Simulation summary

Within r2SCAN meta-GGA, NbAl3 (space group I4/mmm, No. 139) (D0₂₂ structure, equibiaxial tension in (100), normal direction relaxed) is found to have a biaxial elastic modulus M at small strain of 288 GPa.